Simulation summary

| compound | space group | case | theory | remark | result | experiment |
|---|---|---|---|---|---|---|
| triclinic Ga3Cu3S2O4 | P-1 | - | HSE06 | - | calculated energy band gap 2.67 eV | - |
| Sr6N2OF3 | C2/m | neutral N interstitial, 36-atom cell, from the pure elements | HSE06 | doubtful: it includes the strain energy of another functional's geometry | E_f -3.68 eV | - |
| tetragonal RhLaPF | P4/nmm | - | PBEsol | without LO-TO splitting | highest-frequency Γ mode without LO–TO splitting 388 cm⁻¹ | - |
| Tl2ReCl2Br4 | C2/m | (110) surface, 11.5 Å film | HSE06 | not the ground state | E_vac − E_CBM 4.28 eV | - |
| berndtite (tin disulfide) | P-3m1 | Si-for-Sn substitution, doped with 16.7% silicon | r²SCAN+rVV10 | - | calculated largest energy gap near the Fermi level 1.549 eV; calculated HOMO-LUMO energy gap ΔEHL 1.549 eV | SnS2 (P-3m1): band gap = 2.1 eV (n-type) |
| Cd4Hg2SSe5 | R3 | neutral F interstitial, 24-atom cell | PBEsol | - | calculated HOMO-LUMO energy gap ΔEHL 0.000 eV; calculated largest energy gap near the Fermi level 0.301 eV | - |
| tetragonal Cu6PdRh | P4/mmm | neutral Pd vacancy defect, 32-atom simulation cell, with respect to the elemental phases | MACE-MPA-0 (machine-learned potential) | - | E_f 1.71 eV | - |
| Mg4Sc5Rh | P4/mmm | (101) surface, 9.6 Å film | HSE06 | - | work function φ 3.42 eV | - |